We ran drift-diffusion with HSE06 capture coefficients and radiative matrix elements, and fixed Auger coefficients on the Be–S defect in a layer of Ga21In15N36 of thickness 10 nm and found that its internal quantum efficiency at 1000 A/cm² is 47.9 %.